[DFT (PBE)] AuAgI2 (11-20) surface [R3m, rhombohedral], 6.8 Å thin film (remark: doubtful: the cells may differ in a second way, such as a distortion that only some of them made, so their differences needn't come from the stated change): ionization potential = 5.55 eV
[r²SCAN+D3(BJ)-ATM] MoSSe [Pnma, orthorhombic], ultrathin sheet, 4L: ionization potential = 5.34 eV
[vdW-DF2] ZnGeCSe [R3m], (11-20) surface, 7.1 Å film: ionization potential = 5.08 eV
[DFT (PBEsol)] NaScZn4N4 (1 0 0) surface [P2/m, monoclinic], 11.5 Å thin film: ionization potential = 3.68 eV
[DFT (PBE)] Sc2O3 [C2/m], (100) surface, 11.3 Å film: ionization potential = 6.31 eV
[DFT-LDA] InGaNAs, film with its surfaces parallel to the (11-20) planes, roughly 7 angstroms thick, using the ordered phase's crystallographic axes: ionization potential = 4.75 eV
[HSE06 hybrid DFT] chalcopyrite CdGeAs2 [I-42d], (110) surface, 8.6 Å film: ionization potential = 5.39 eV
[PBEsol+D3(BJ)] cinnabar-type mercury telluride (10-10) surface, 13.7 Å thin film: ionization potential = 4.74 eV [measured: HgTe (F-43m): ionisation energy 5.5 eV (photoelectric threshold)]
[HSE06 hybrid DFT] Cd2PCl (11-20) surface [P3m1, trigonal], 6.5 Å thin film: ionization potential = 5.79 eV
[DFT (PBEsol)] BiSb3Se2Te4, ultrathin sheet: ionization potential = 5.04 eV
[DFT-LDA] BiSb3Te6 [Cm, monoclinic], ultrathin sheet, 2L: ionization potential = 5.00 eV
[r2SCAN meta-GGA] MgGe3O4, ultrathin sheet (remark: doubtful): ionization potential = 5.67 eV
[SCAN] cesium tellurium iodide (1 1 1) surface [Fm-3m, cubic], 13.4 Å thin film: ionization potential = 6.00 eV
[r2SCAN meta-GGA] zinc tin antimonide, film with its surfaces parallel to the (110) planes, t ≈ 9 Å, outermost Sb atoms replaced with As: ionization potential = 4.93 eV
[HSE06 hybrid DFT] zirconium titanate (1 0 0) surface [Pmn2_1, orthorhombic], 5.8 Å thin film: ionization potential = 8.63 eV
[DFT (PBEsol)] InGa3AlP5 (11-20) surface [R3m, rhombohedral], 7.8 Å thin film: ionization potential = 5.41 eV
[DFT (PBEsol)] ferric chloride [P312, trigonal], ultrathin sheet, 2L: ionization potential = 7.09 eV
[HSE06 hybrid DFT] SnSiO4 [P21/c], (010) surface, 9.1 Å film: ionization potential = 9.09 eV
[revPBE] aluminum nitride, film with its surfaces parallel to the (001) planes, t ≈ 10 Å, outermost Al atoms replaced with In: ionization potential = 1.88 eV
[DFT-LDA] rhombohedral CrCl3 [R-3], sheet, 2 layers: ionization potential = 6.62 eV
[r2SCAN meta-GGA] Ge2PBr, ultrathin sheet: ionization potential = 5.72 eV
[HSE06+D3(BJ)] BiSbS3 [Cm], sheet, 2 layers: ionization potential = 6.07 eV
[HSE06@PBE] Mo2S3Se [C2/m, monoclinic], ultrathin sheet, layer number N = 1 (remark: doubtful): ionization potential = 5.67 eV
[HSE06@PBE] MgZnTe2 (11-20) surface [P3m1, trigonal], 11.0 Å thin film: ionization potential = 5.99 eV